{"compound": "hexagonal Zr5AgIn3", "space_group": "P63/mcm", "system": "structure optimized with r2SCAN", "method": "r2SCAN + Boltzmann transport with a constant mean free path", "remark": "this method missed its lab check; a component's sign depends on the scattering that is assumed; the bands' parts of the mean Hall coefficient nearly cancel, so unequal scattering could change even its sign; so anisotropic that a polycrystal's value can lie far from the mean", "ordinary weak-field Hall coefficient at 295 K (negative if electron-like) (field along a) [×10⁻¹⁰ m³/C]": 0.780, "ordinary weak-field Hall coefficient at 295 K (negative if electron-like) (field along c) [×10⁻¹⁰ m³/C]": 5.55, "ordinary weak-field Hall coefficient at 295 K (negative if electron-like) (averaged over directions) [×10⁻¹⁰ m³/C]": 2.37}
{"compound": "tetragonal HgCd2", "space_group": "I4/mmm", "method": "r2SCAN + Boltzmann transport with electron-phonon scattering", "remark": "this method missed its lab check on Hall coefficients for a constant mean free path; the functionals disagree on the Hall coefficient's sign", "ordinary weak-field Hall coefficient at 295 K (negative if electron-like) (field along a) [×10⁻¹⁰ m³/C]": -0.232, "ordinary weak-field Hall coefficient at 295 K (negative if electron-like) (field along c) [×10⁻¹⁰ m³/C]": -0.187, "ordinary weak-field Hall coefficient at 295 K (negative if electron-like) (averaged over directions) [×10⁻¹⁰ m³/C]": -0.217, "phonon-limited Hall mobility at 295 K (from the means over directions) [cm²/(V s)]": 1.7}
{"compound": "tetragonal Zr2Ga", "space_group": "I4/mcm", "system": "structure optimized with r2SCAN", "method": "PBEsol + Boltzmann transport with a constant mean free path", "remark": "the same calculation in r2SCAN missed its lab check", "ordinary weak-field Hall coefficient at 295 K (negative if electron-like) (field along a) [×10⁻¹⁰ m³/C]": 1.46, "ordinary weak-field Hall coefficient at 295 K (negative if electron-like) (field along c) [×10⁻¹⁰ m³/C]": 3.78, "ordinary weak-field Hall coefficient at 295 K (negative if electron-like) (averaged over directions) [×10⁻¹⁰ m³/C]": 2.23}
{"compound": "cubic Zr3Hg", "space_group": "Pm-3n", "system": "structure optimized with r2SCAN", "method": "HSE06 + Boltzmann transport with a constant relaxation time", "remark": "the same calculation in r2SCAN missed its lab check on Hall coefficients for a constant mean free path", "ordinary weak-field Hall coefficient at 295 K (negative if electron-like) [×10⁻¹⁰ m³/C]": -0.217}
{"compound": "HfRuSi", "space_group": "P-62m", "system": "r2SCAN structure", "method": "LAK + Boltzmann transport with a constant relaxation time", "remark": "the same calculation in r2SCAN missed its lab check on Hall coefficients for a constant mean free path; so anisotropic that a polycrystal's value can lie far from the mean", "ordinary weak-field Hall coefficient at 295 K (negative if electron-like) (field along a) [×10⁻¹⁰ m³/C]": -0.395, "ordinary weak-field Hall coefficient at 295 K (negative if electron-like) (field along c) [×10⁻¹⁰ m³/C]": -9.25, "ordinary weak-field Hall coefficient at 295 K (negative if electron-like) (averaged over directions) [×10⁻¹⁰ m³/C]": -3.35}
{"compound": "hexagonal Laves phase HfAl2", "system": "structure optimized with r2SCAN", "method": "r2SCAN + SOC + Boltzmann transport with a constant mean free path", "remark": "the same calculation in r2SCAN missed its lab check; a component's sign depends on the scattering that is assumed", "ordinary weak-field Hall coefficient at 295 K (negative if electron-like) (field along a) [×10⁻¹⁰ m³/C]": 11.5, "ordinary weak-field Hall coefficient at 295 K (negative if electron-like) (field along c) [×10⁻¹⁰ m³/C]": 7.94, "ordinary weak-field Hall coefficient at 295 K (negative if electron-like) (averaged over directions) [×10⁻¹⁰ m³/C]": 10.3}
{"compound": "rhombohedral CoPtO2", "space_group": "R-3m", "system": "structure optimized with r2SCAN", "method": "r2SCAN + SOC + Boltzmann transport with a constant relaxation time", "remark": "the same calculation in r2SCAN missed its lab check on Hall coefficients for a constant mean free path; the mean Hall coefficient's sign depends on the scattering that is assumed; may not be converged; so anisotropic that a polycrystal's value can lie far from the mean; numerically unsure, as it hardly conducts in one direction", "ordinary weak-field Hall coefficient at 295 K (negative if electron-like) (field along a) [×10⁻¹⁰ m³/C]": -0.468, "ordinary weak-field Hall coefficient at 295 K (negative if electron-like) (field along c) [×10⁻¹⁰ m³/C]": -2.19, "ordinary weak-field Hall coefficient at 295 K (negative if electron-like) (averaged over directions) [×10⁻¹⁰ m³/C]": -1.04}
{"compound": "rhombohedral ScIr3Si7", "space_group": "R-3c", "system": "structure optimized with r2SCAN", "method": "r2SCAN + SOC + Boltzmann transport with a constant mean free path", "remark": "the same calculation in r2SCAN missed its lab check; its Fermi surface is small, so slight doping could change this greatly; the mean Hall coefficient's sign depends on the scattering that is assumed", "ordinary weak-field Hall coefficient at 295 K (negative if electron-like) (field along a) [×10⁻¹⁰ m³/C]": -45.6, "ordinary weak-field Hall coefficient at 295 K (negative if electron-like) (field along c) [×10⁻¹⁰ m³/C]": -223, "ordinary weak-field Hall coefficient at 295 K (negative if electron-like) (averaged over directions) [×10⁻¹⁰ m³/C]": -105}
{"compound": "cubic SrMg", "space_group": "Pm-3m", "system": "structure optimized with r2SCAN", "method": "r2SCAN + Boltzmann transport with a constant mean free path", "remark": "this method missed its lab check", "ordinary weak-field Hall coefficient at 295 K (negative if electron-like) [×10⁻¹⁰ m³/C]": 1.07}
{"compound": "β-WP2", "system": "r2SCAN-relaxed structure, a < c < b", "method": "r2SCAN + SOC + Boltzmann transport with a constant mean free path", "remark": "the same calculation in r2SCAN missed its lab check; a component's sign depends on the scattering that is assumed; so anisotropic that a polycrystal's value can lie far from the mean", "ordinary weak-field Hall coefficient at 295 K (negative if electron-like) (field along a) [×10⁻¹⁰ m³/C]": -5.53, "ordinary weak-field Hall coefficient at 295 K (negative if electron-like) (field along b) [×10⁻¹⁰ m³/C]": 4.26, "ordinary weak-field Hall coefficient at 295 K (negative if electron-like) (field along c) [×10⁻¹⁰ m³/C]": -18.0, "ordinary weak-field Hall coefficient at 295 K (negative if electron-like) (averaged over directions) [×10⁻¹⁰ m³/C]": -6.43}
{"compound": "tetragonal SrNi2P2", "space_group": "I4/mmm", "system": "structure optimized with r2SCAN", "method": "r2SCAN + Boltzmann transport with a constant relaxation time", "remark": "this method missed its lab check on Hall coefficients for a constant mean free path; a component's sign depends on the scattering that is assumed; so anisotropic that a polycrystal's value can lie far from the mean", "ordinary weak-field Hall coefficient at 295 K (negative if electron-like) (field along a) [×10⁻¹⁰ m³/C]": 0.593, "ordinary weak-field Hall coefficient at 295 K (negative if electron-like) (field along c) [×10⁻¹⁰ m³/C]": -0.403, "ordinary weak-field Hall coefficient at 295 K (negative if electron-like) (averaged over directions) [×10⁻¹⁰ m³/C]": 0.261}
{"compound": "1T-Ta2CS2", "system": "structure optimized with r2SCAN", "method": "r2SCAN + Boltzmann transport with a constant relaxation time", "remark": "this method missed its lab check on Hall coefficients for a constant mean free path; without dispersion, so weakly bound layers or chains may lie too far apart; the mean Hall coefficient's sign depends on the scattering that is assumed; so anisotropic that a polycrystal's value can lie far from the mean; numerically unsure, as it hardly conducts in one direction", "ordinary weak-field Hall coefficient at 295 K (negative if electron-like) (field along a) [×10⁻¹⁰ m³/C]": 1.28, "ordinary weak-field Hall coefficient at 295 K (negative if electron-like) (field along c) [×10⁻¹⁰ m³/C]": -1.97, "ordinary weak-field Hall coefficient at 295 K (negative if electron-like) (averaged over directions) [×10⁻¹⁰ m³/C]": 0.196}
{"compound": "orthorhombic La5Ni2Al3", "space_group": "Cmcm", "system": "r2SCAN-relaxed structure, b < c < a", "method": "r2SCAN + SOC + Boltzmann transport with a constant mean free path", "remark": "the same calculation in r2SCAN missed its lab check; the mean Hall coefficient's sign depends on the scattering that is assumed", "ordinary weak-field Hall coefficient at 295 K (negative if electron-like) (field along a) [×10⁻¹⁰ m³/C]": 4.59, "ordinary weak-field Hall coefficient at 295 K (negative if electron-like) (field along b) [×10⁻¹⁰ m³/C]": -1.65, "ordinary weak-field Hall coefficient at 295 K (negative if electron-like) (field along c) [×10⁻¹⁰ m³/C]": 3.93, "ordinary weak-field Hall coefficient at 295 K (negative if electron-like) (averaged over directions) [×10⁻¹⁰ m³/C]": 2.29}
{"compound": "Cd3In", "space_group": "Pm-3m", "system": "r2SCAN structure", "method": "HSE06 + Boltzmann transport with a constant relaxation time", "remark": "the same calculation in r2SCAN missed its lab check on Hall coefficients for a constant mean free path; the lattice has imaginary phonons at 295 K in one or more functionals", "ordinary weak-field Hall coefficient at 295 K (negative if electron-like) [×10⁻¹⁰ m³/C]": -0.662}
{"compound": "cubic Li2AuTl", "space_group": "F-43m", "system": "structure optimized with r2SCAN", "method": "r2SCAN + SOC + Boltzmann transport with a constant mean free path", "remark": "the same calculation in r2SCAN missed its lab check; the lattice has imaginary phonons at 295 K in one or more functionals", "ordinary weak-field Hall coefficient at 295 K (negative if electron-like) [×10⁻¹⁰ m³/C]": 0.637}
{"compound": "hexagonal LaNiP", "space_group": "P63/mmc", "system": "structure optimized with r2SCAN", "method": "LAK + Boltzmann transport with a constant relaxation time", "remark": "the same calculation in r2SCAN missed its lab check on Hall coefficients for a constant mean free path; so anisotropic that a polycrystal's value can lie far from the mean", "ordinary weak-field Hall coefficient at 295 K (negative if electron-like) (field along a) [×10⁻¹⁰ m³/C]": 5.86, "ordinary weak-field Hall coefficient at 295 K (negative if electron-like) (field along c) [×10⁻¹⁰ m³/C]": 10.2, "ordinary weak-field Hall coefficient at 295 K (negative if electron-like) (averaged over directions) [×10⁻¹⁰ m³/C]": 7.31}